* orthorhombic CaCd2 (#74): r2SCAN meta-GGA product of resistivity and electron mean free path along the least favourable axis 16.2 ×10⁻¹⁶ Ω m²
* rhombohedral YPd3Au3 (#148): r2SCAN meta-GGA product of resistivity and electron mean free path along the least favourable axis 20.1 ×10⁻¹⁶ Ω m²
* orthorhombic Y3Sb2Se (#71): r²SCAN+rVV10 product of resistivity and electron mean free path along the least favourable axis 28.0 ×10⁻¹⁶ Ω m²
* rhombohedral La6RuRhIr2 (#146): r2SCAN meta-GGA product of resistivity and electron mean free path along the least favourable axis 31.9 ×10⁻¹⁶ Ω m²